Computed values

| Formula | Symmetry | System | Functional | Remark | Result |
|---|---|---|---|---|---|
| CuPt | Pmma, orthorhombic | - | r2SCAN+rVV10 | - | N(E) within ~0.2 eV of E_F 0.812 states/eV per atom; mean Fermi velocity ⟨v_F⟩ 3.512 10⁵ m/s |
| AsAuTe4 | C2/m, monoclinic | at p = 4.5 GPa | optB88-vdW | - | N(E) within ~0.2 eV of E_F 0.473 states/eV per atom |
| C4HfWZr2 | Pmmm, orthorhombic | - | optPBE-vdW | - | N(E) within ~0.2 eV of E_F 0.335 states/eV per atom |
| YTiPt | P4/nmm | on the lattice of YScPt | AM05 | - | N(E) within ~0.2 eV of E_F 1.088 states/eV per atom |
| CN2SiTi4 | Pmm2, orthorhombic | - | rev-vdW-DF2 | doubtful: the average over energy may be far from the value at the Fermi level itself, and can even change the other way | N(E) within ~0.2 eV of E_F 0.458 states/eV per atom |
| PtAg2 | Cmcm | - | HISS | - | N(E) within ~0.2 eV of E_F 0.186 states/eV per atom |
| InRh2Ti | Fm-3m, cubic | - | DFT (PBEsol) | - | N(E) within ~0.2 eV of E_F 0.932 states/eV per atom; mean Fermi velocity ⟨v_F⟩ 2.436 10⁵ m/s |
| PdPt2Sb2 | R-3m, rhombohedral | uniaxial strain ∥ [1-100]: +2% | r2SCAN-L | - | N(E) within ~0.2 eV of E_F 0.379 states/eV per atom |
| SSc2 | P-3m1, trigonal | - | DFT (PBEsol) | - | N(E) within ~0.2 eV of E_F 0.945 states/eV per atom; mean Fermi velocity ⟨v_F⟩ 2.182 10⁵ m/s |
| AlV3 | Cmmm, orthorhombic | - | DFT-LDA | - | N(E) within ~0.2 eV of E_F 1.252 states/eV per atom; mean Fermi velocity ⟨v_F⟩ 2.703 10⁵ m/s |
| In6ScZr | P4/mmm, tetragonal | - | MGGAC | - | N(E) within ~0.2 eV of E_F 0.379 states/eV per atom |
| PdCu4In | F-43m | - | DFT (PBEsol) | - | N(E) within ~0.2 eV of E_F 0.329 states/eV per atom; Hill shear modulus 46.85 GPa; aggregate Young's modulus Y (VRH) 127.4 GPa; single-crystal elastic constant C11 199.3 GPa; single-crystal elastic constant C12 127.9 GPa; single-crystal elastic constant C44 56.20 GPa |
| AlTaZr | Cmme, orthorhombic | - | HSE12 | - | N(E) within ~0.2 eV of E_F 0.878 states/eV per atom |
| AsGeLa2Pd2 | P-6m2, hexagonal | - | DFT (PBEsol) | - | N(E) within ~0.2 eV of E_F 0.588 states/eV per atom; Hill shear modulus 35.09 GPa; aggregate Young's modulus Y (VRH) 94.00 GPa; single-crystal elastic constant C11 172.3 GPa; single-crystal elastic constant C12 105.6 GPa; single-crystal elastic constant C13 66.85 GPa |
| InSb | P4/nmm | on the lattice of InBi | r2SCAN+D3(BJ) | doubtful | N(E) within ~0.2 eV of E_F 0.302 states/eV per atom; mean Fermi velocity ⟨v_F⟩ 4.557 10⁵ m/s |
| ScZr2N2 | Immm | - | rSCAN | - | N(E) within ~0.2 eV of E_F 0.534 states/eV per atom |